Within rev-vdW-DF2, Li4 Nb1 S8 Sc2 Ta1 (space group C2/m, monoclinic) (remark: doubtful: it includes the strain energy of another functional's geometry) is found to have an E$_{mix}$ (ref. Li$_{2}$ScTaS$_{4}$ and Li$_{2}$ScNbS$_{4}$, both P2/m) of -1.998 meV per atom.